Relaxed structures from a DFT study of a free-standing (001) film of 6 cation layers cut from tetragonal (P42/nmc) HfO2; indexed on a 3.6 × 3.6 × 5.2 Å cell, at +3% biaxial strain, bare

They can include metastable forms, forms that only their symmetry keeps from distorting, and reference structures, such as a clean host or a free molecule. Many lattices were held, and may come from another functional. Learned potentials proposed many of the starting structures, and made any amorphous part.

A film (12 Hf and 24 O atoms), relaxed in r2SCAN+rVV10:
36
Lattice="5.1933 0 0 0 5.1933 0 0 0 29.1" pbc="T T F"
O 2.212 0.741 6.988
O 4.808 3.338 6.988
Hf 0.954 2 7.826
Hf 3.551 4.597 7.827
O 4.646 0.904 8.633
O 2.049 3.501 8.633
O 1.688 1.259 9.71
O 4.284 3.855 9.71
Hf 0.205 0.181 10.55
Hf 2.802 2.777 10.55
O 3.952 1.296 11.412
O 1.355 3.893 11.412
O 1.11 1.08 12.339
O 3.706 3.676 12.34
Hf 4.849 2.182 13.213
Hf 2.252 4.779 13.213
O 3.387 1.087 14.091
O 0.79 3.684 14.091
O 0.553 1.324 15.008
O 3.15 3.921 15.008
Hf 4.245 0.19 15.885
Hf 1.648 2.787 15.885
O 3.144 1.646 16.758
O 0.548 4.243 16.758
O 0.782 1.88 17.689
O 3.379 4.477 17.689
Hf 2.231 0.769 18.552
Hf 4.828 3.366 18.552
O 3.711 1.85 19.391
O 1.115 4.446 19.392
O 1.474 1.498 20.466
O 4.071 4.095 20.466
Hf 2.974 2.596 21.273
Hf 0.377 5.193 21.273
O 4.231 1.337 22.112
O 1.635 3.934 22.112

A film (12 Hf and 24 O atoms), relaxed in r2SCAN+rVV10:
36
Lattice="5.1933 0 0 0 5.1933 0 0 0 28.8" pbc="T T F"
O 1.797 0.773 6.984
O 4.394 3.37 6.985
Hf 0.543 2.028 7.828
Hf 3.138 4.625 7.829
O 4.225 0.942 8.647
O 1.627 3.539 8.648
O 1.275 1.297 9.69
O 3.87 3.894 9.691
Hf 4.914 0.252 10.569
Hf 2.317 2.849 10.57
O 3.643 1.541 11.478
O 1.042 4.135 11.478
O 1.005 1.581 12.169
O 3.598 4.178 12.171
Hf 2.313 0.257 13.109
Hf 4.911 2.852 13.104
O 3.37 1.799 14.033
O 0.77 4.396 14.032
O 0.775 1.799 14.766
O 3.366 4.399 14.769
Hf 4.905 0.254 15.692
Hf 2.309 2.85 15.693
O 3.619 1.602 16.63
O 1.019 4.196 16.629
O 1.078 1.576 17.322
O 3.674 4.174 17.323
Hf 2.357 0.294 18.231
Hf 4.953 2.891 18.23
O 3.909 1.336 19.109
O 1.312 3.933 19.109
O 1.667 0.98 20.154
O 4.264 3.577 20.153
Hf 3.179 2.065 20.973
Hf 0.582 4.662 20.972
O 4.434 0.809 21.816
O 1.837 3.406 21.815
